Simulation summary

cubic LuLiCs2I6 (Fm-3m, No. 225) by hybrid DFT (HSE06) → computed electronic band gap 4.32 eV
CaCl2 (R-3m) by r²SCAN+rVV10 → computed Eg (direct) 6.17 eV; vs experiment: CaCl2 (Pnnm): band gap = 10.5 eV (single crystal, XPS and quantum yield)
monoclinic SnMnO2 (Cc, No. 9) by r²SCAN+U → E_form -1.51 eV atom⁻¹
tetragonal GaNa5O4 (P-4m2, No. 115) by hybrid DFT (HSE06) → computed Eg (direct) 3.87 eV
calcium ferrite-type Al2MgO4 by DFT (r2SCAN) → magnetization M 0.00 Bohr magnetons per atom
LiCdCrF6 (P-31c) by r²SCAN+U (remark: the magnetic order is undecided) → magnetization M 0.33 Bohr magnetons per atom
Mn3Sb2As (Cmcm), double counting: fixed, kelvin: 600 by PBEsol+DMFT at 600 K with a fixed double counting, paramagnetic → charge gap of the paramagnetic DMFT solution 0.0 eV, maximum single-axis long-lived local moment of the paramagnetic phase from DMFT 3.4 μ_B, largest unscreened (instantaneous) local moment along one axis within DMFT 3.56 μ_B
rhombohedral LuTlO2 (R-3m, No. 166) by hybrid DFT (HSE06) → computed Eg (direct) 2.15 eV
orthorhombic Cu4LaBaO8 (Pmmm, No. 47) by DFT (r2SCAN) → E_form -1.62 eV atom⁻¹
orthorhombic NbGdN2S (Cmcm, No. 63) by DFT-PBE → volume 15.5 Å^3/atom
Tl2SnF6 (P-3m1) by hybrid DFT (HSE06) → computed Eg (direct) 5.55 eV
tetragonal IrRhFe (P4/mmm, No. 123) by DFT (r2SCAN) → volume 13.4 Å^3/atom